DFT results

| Formula | System | Theory | Remark | Result |
|---|---|---|---|---|
| a-Si3N4 surface bearing 4.3 NH2 groups and 4.3 NH groups per nm² | reaction Mo(PhEt)2 → Mo(PhEt)* + PhEt (Mo(PhEt)2 = bis(ethylbenzene)molybdenum) at a full inhibitor layer of butanal (bound by butanal → C4H8O*; 0.9 per nm²), cell footprint 1.16 nm², gas pressure set to 10 Pa | transition-state theory on optB88-vdW//r²SCAN+rVV10 | not checked against measurements; crowded by its periodic images; from a constrained structure, not a true saddle; its edge-sharing tetrahedra may be unusually reactive; one patch of a glass that a learned potential made; the slab has a lower form; with estimated vibrations | Arrhenius activation energy referenced to the adsorbed state at 250 °C 1.46 eV; log10 k_fwd (k_fwd in s⁻¹, adsorbed reactant) at 250 °C -2.9 |
| bare W(110) | reaction HfCp(NMe2)3 → C11H22HfN3* + H* (by C-H scission; HfCp(NMe2)3 = (cyclopentadienyl)tris(dimethylamido)hafnium) at a full inhibitor layer of 1,2,4-triazole (bound by triazole → C2H3N3*; 2.7 per nm²), 1.48 nm² cell, gas at 10 Pa | transition-state theory on optB88-vdW//r²SCAN+rVV10 | not checked against measurements; with estimated vibrations | Arrhenius activation energy referenced to the adsorbed state at 250 °C 0.76 eV; log10 k_fwd (k_fwd in s⁻¹, adsorbed reactant) at 250 °C 0.9; log10 of the reaction probability at 250 °C -6.1 |
| Ru (0001), bare | reaction [C6H13S]* + HfCl4 → Cl* + [C6H13S]HfCl3* at a full inhibitor layer of hexanethiol (bound by HexSH → C6H13S* + ½ H2; 5.7 per nm²), less one molecule per cell,, cell footprint 1.57 nm², gas pressure set to 10 Pa | transition-state theory on rev-vdW-DF2//r²SCAN+rVV10 | not checked against measurements; from a constrained structure, not a true saddle; the top may be a constrained point on the way into the layer; with estimated vibrations | Arrhenius activation energy referenced to the adsorbed state at 250 °C 0.98 eV; log10 k_fwd (k_fwd in s⁻¹, adsorbed reactant) at 250 °C 2.6; common logarithm of the rate coefficient for the reverse process (per second) at 250 °C 0.6; log10 of the one-way (forward) rate per site in s⁻¹ at 250 °C, with no reverse reaction -6.5 |
| a-SiO2 with a surface OH coverage of 4.1 per nm² | reaction O-[C3H9Si]* + Ru(EtCp)2 → O-Ru(EtCp)* + [C3H9Si]EtCp (Ru(EtCp)2 = bis(ethylcyclopentadienyl)ruthenium) at a full inhibitor layer of (diethylamino)trimethylsilane (bound by SiMe3(NEt2) + H* → SiC3H9* + C4H11N; 2.8 per nm²), cell footprint 1.45 nm², gas pressure set to 10 Pa | transition-state theory on ωB97M-V//r²SCAN+rVV10 | not checked against measurements; a structure isn't fully relaxed; from a constrained structure, not a true saddle; one patch of a glass that a learned potential made; the slab has a lower form; with estimated vibrations | Arrhenius activation energy referenced to the adsorbed state at 250 °C 2.90 eV; log10 k_fwd (k_fwd in s⁻¹, adsorbed reactant) at 250 °C -16.9; log10 of the reaction probability at 250 °C -29.0 |
| Mo (110), bare | reaction BuCHCH2 → C6H11* + H* (by C-H scission; BuCHCH2 = 1-hexene), cell footprint 1.12 nm², gas pressure set to 10 Pa | transition-state theory on optB88-vdW//r²SCAN+rVV10 | r2SCAN+rVV10 missed its lab check on sticking probabilities | Arrhenius activation energy referenced to the adsorbed state at 250 °C 0.42 eV; log10 k_fwd (k_fwd in s⁻¹, adsorbed reactant) at 250 °C 9.1; common logarithm of the rate coefficient for the reverse process (per second) at 250 °C 3.7; log10 of the reaction probability at 250 °C 0.0 |
| AlN(0001), with NH2 on three in four of the top Al atoms and NH3 on the rest | reaction N-H* + Mo(NMe2)4 → N-Mo(NMe2)3* + HNMe2 (Mo(NMe2)4 = tetrakis(dimethylamido)molybdenum), 1.00 nm² cell, gas at 10 Pa | transition-state theory on HSE06-D3(BJ)//r²SCAN+rVV10 | r2SCAN+rVV10 missed its lab check on sticking probabilities; a lower path may exist; crowded by its periodic images; its electronic state is in doubt; the polar slab has an unscreened field | Arrhenius activation energy referenced to the adsorbed state at 250 °C 1.71 eV; log10 k_fwd (k_fwd in s⁻¹, adsorbed reactant) at 250 °C -7.5; log10 of the reaction probability at 250 °C -19.1 |
| a-Al2O3 with a surface OH coverage of 7.2 per nm² | reaction [C2H3O2]* + Mo(MeCp)(CO)2(NO) → [C2H3O2]Mo(MeCp)(CO)(NO)* + CO (Mo(MeCp)(CO)2(NO) = dicarbonyl(methylcyclopentadienyl)(nitrosyl)molybdenum) at a full inhibitor layer of acetic acid (bound by AcOH + OH* → C2H3O2* + H2O; 5.4 per nm²), cell footprint 1.11 nm², gas pressure set to 10 Pa | transition-state theory on rev-vdW-DF2//r²SCAN+rVV10 | not checked against measurements; from a constrained structure, not a true saddle; one patch of a glass that a learned potential made; the reference layer relaxed to a lower form; the slab has a lower form; with estimated vibrations | Arrhenius activation energy referenced to the adsorbed state at 250 °C 1.55 eV; log10 k_fwd (k_fwd in s⁻¹, adsorbed reactant) at 250 °C -3.2; common logarithm of the rate coefficient for the reverse process (per second) at 250 °C 10.6; log10 of the reaction probability at 250 °C -17.1 |
| bare TiN(100) | reaction MoCl5 → MoCl4* + Cl* at a full inhibitor layer of acetylacetone (enol) (bound by Hacac → C5H7O2* + ½ H2; 3.4 per nm²), 1.78 nm² cell, gas at 10 Pa | transition-state theory on r²SCAN+rVV10 | not checked against measurements; each molecule is taken to wait as the bound ion; the adsorbed precursor is ionized, so this holds only at about one per cell; with estimated vibrations | Arrhenius activation energy referenced to the adsorbed state at 400 °C 1.01 eV; log10 of the prefactor of the reaction from the adsorbed state in s⁻¹ at 400 °C 10.8; log10 k_fwd (k_fwd in s⁻¹, adsorbed reactant) at 400 °C 3.2; log10 of the one-way (forward) rate per site in s⁻¹ at 400 °C, with no reverse reaction 3.2 |
| a-HfO2 with a surface OH coverage of 6.7 per nm² | reaction [C2H5O]* + HfCl4 → Cl* + [C2H5O]HfCl3 at a full inhibitor layer of ethanol (bound by EtOH + OH* → C2H5O* + H2O; 5.9 per nm²), cell footprint 1.19 nm², gas pressure set to 10 Pa | transition-state theory on rev-vdW-DF2//r²SCAN+rVV10 | not checked against measurements; from a constrained structure, not a true saddle; one patch of a glass that a learned potential made; the top may be a constrained point on the way into the layer; with estimated vibrations | Arrhenius activation energy referenced to the adsorbed state at 250 °C 0.68 eV; log10 k_fwd (k_fwd in s⁻¹, adsorbed reactant) at 250 °C 5.5; log10 of the reaction probability at 250 °C -7.4 |
| bare Cu(111) | reaction HfCp(NMe2)3 → C11H22HfN3* + H* (by C-H scission; HfCp(NMe2)3 = (cyclopentadienyl)tris(dimethylamido)hafnium) at a full inhibitor layer of hexafluoroacetylacetone (enol) (bound by Hhfac → C5HO2F6* + ½ H2; 2.7 per nm²), 1.48 nm² cell, gas at 10 Pa | transition-state theory on optB88-vdW//r²SCAN+rVV10 | not checked against measurements; an unconfirmed saddle; the inhibitors move aside, over an unknown barrier; with estimated vibrations | Arrhenius activation energy referenced to the adsorbed state at 250 °C 1.19 eV; log10 k_fwd (k_fwd in s⁻¹, adsorbed reactant) at 250 °C 1.2; log10 of the reaction probability at 250 °C -10.8 |
| Si(100)-(2×1), with one H on each dimer atom | reaction Ru(dmbd)(CO)3 → Ru(dmbd)(CO)2* + CO (Ru(dmbd)(CO)3 = tricarbonyl(2,3-dimethylbutadiene)ruthenium), 1.18 nm² cell, gas at 10 Pa | transition-state theory on r²SCAN+rVV10 | this method missed its lab check on sticking probabilities; with estimated vibrations | Arrhenius activation energy referenced to the adsorbed state at 250 °C 1.68 eV; log10 of the prefactor of the reaction from the adsorbed state in s⁻¹ at 250 °C 13.9; log10 k_fwd (k_fwd in s⁻¹, adsorbed reactant) at 250 °C -2.2; common logarithm of the rate coefficient for the reverse process (per second) at 250 °C 4.4; log10 of the reaction probability at 250 °C -15.8 |
| amorphous Si2N2O with surface coverages of 1.7 nm⁻² for NH2, 3.4 nm⁻² for OH and 3.4 nm⁻² for NH | reaction O-H* + GeH4 → O-GeH3* + H2, cell footprint 1.18 nm², gas pressure set to 10 Pa | transition-state theory on HSE06-D3(BJ)//r²SCAN+rVV10 | r2SCAN+rVV10 missed its lab check on sticking probabilities; its edge-sharing tetrahedra may be unusually reactive; one patch of a glass that a learned potential made; the slab has a lower form | Arrhenius activation energy referenced to the adsorbed state at 250 °C 1.60 eV; log10 k_fwd (k_fwd in s⁻¹, adsorbed reactant) at 250 °C -4.3; common logarithm of the rate coefficient for the reverse process (per second) at 250 °C -5.8; log10 of the reaction probability at 250 °C -16.2 |